{"formula": "lithium cerium uranium nitride (Li6Ce2UN6)", "sg": "P-31m", "xc": "r2SCAN meta-GGA", "mean Bader charge (Li) [e]": 0.86, "mean Bader charge (Ce) [e]": 1.90, "mean Bader charge (U) [e]": 2.29, "mean Bader charge (N) [e]": -1.87}
{"formula": "Ru-Rh-Ga compound Ru5RhGa6", "sg": "Immm", "xc": "r2SCAN meta-GGA", "mean Bader charge (Ru) [e]": -0.57, "mean Bader charge (Rh) [e]": -0.67, "mean Bader charge (Ga) [e]": 0.59}
{"formula": "CsLa2CuSe3S", "sg": "Cmcm", "xc": "r2SCAN+rVV10", "mean Bader charge (Cs) [e]": 0.78, "mean Bader charge (La) [e]": 1.84, "mean Bader charge (Cu) [e]": 0.40, "mean Bader charge (Se) [e]": -1.23, "mean Bader charge (S) [e]": -1.18}
{"formula": "magnesium rhodium antimonide (Mg6RhSb2)", "sg": "P-62m", "xc": "r2SCAN meta-GGA", "mean Bader charge (Mg) [e]": 1.51, "mean Bader charge (Rh) [e]": -4.17, "mean Bader charge (Sb) [e]": -2.44}
{"formula": "Ca2MoN3", "sg": "C2/c", "xc": "r2SCAN meta-GGA", "mean Bader charge (Ca) [e]": 1.48, "mean Bader charge (Mo) [e]": 1.80, "mean Bader charge (N) [e]": -1.59}
{"formula": "rubidium potassium palladium hydride (RbKPdH2)", "sg": "I4mm", "xc": "r2SCAN meta-GGA", "mean Bader charge (Rb) [e]": 0.75, "mean Bader charge (K) [e]": 0.78, "mean Bader charge (Pd) [e]": -0.53, "mean Bader charge (H) [e]": -0.50}
{"formula": "V-Mo compound VMo5", "sg": "Cmmm", "xc": "r2SCAN meta-GGA", "mean Bader charge (V) [e]": 0.75, "mean Bader charge (Mo) [e]": -0.15}
{"formula": "C28H36S2", "sg": "P-1", "xc": "r2SCAN+rVV10", "mean Bader charge (C) [e]": -0.02, "mean Bader charge (H) [e]": 0.01, "mean Bader charge (S) [e]": 0.22}
{"formula": "RbHg2Se2I", "sg": "Cmcm", "xc": "r2SCAN+rVV10", "mean Bader charge (Rb) [e]": 0.81, "mean Bader charge (Hg) [e]": 0.41, "mean Bader charge (Se) [e]": -0.44, "mean Bader charge (I) [e]": -0.75}
{"formula": "Sr-Au-Sn compound Sr3Au4Sn2", "sg": "C2/m", "xc": "r2SCAN meta-GGA", "mean Bader charge (Sr) [e]": 1.43, "mean Bader charge (Au) [e]": -1.05, "mean Bader charge (Sn) [e]": -0.03}
{"formula": "Y-Nb-Ni compound YNbNi10", "sg": "Pmmm", "xc": "r2SCAN meta-GGA", "mean Bader charge (Y) [e]": 1.73, "mean Bader charge (Nb) [e]": 1.41, "mean Bader charge (Ni) [e]": -0.31}
{"formula": "niobium chloride (Nb3Cl8)", "sg": "P-3m1", "xc": "r2SCAN+rVV10", "mean Bader charge (Nb) [e]": 1.61, "mean Bader charge (Cl) [e]": -0.60}
{"formula": "manganese vanadium sulfide (MnV3S8)", "sg": "P63mc", "xc": "r2SCAN meta-GGA", "mean Bader charge (Mn) [e]": 1.33, "mean Bader charge (V) [e]": 1.59, "mean Bader charge (S) [e]": -0.76}
{"formula": "Na2Co(SeO4)2·2H2O", "sg": "P-1", "xc": "r2SCAN+U", "mean Bader charge (Na) [e]": 0.91, "mean Bader charge (Co) [e]": 1.49, "mean Bader charge (H) [e]": 0.65, "mean Bader charge (Se) [e]": 2.96, "mean Bader charge (O) [e]": -1.18}
{"formula": "calcium iridium arsenide (CaIrAs)", "sg": "I41md", "xc": "r2SCAN meta-GGA", "mean Bader charge (Ca) [e]": 1.45, "mean Bader charge (Ir) [e]": -1.03, "mean Bader charge (As) [e]": -0.42}
{"formula": "CdSc2S4 thiospinel", "xc": "r2SCAN meta-GGA", "mean Bader charge (Cd) [e]": 1.00, "mean Bader charge (Sc) [e]": 1.90, "mean Bader charge (S) [e]": -1.20}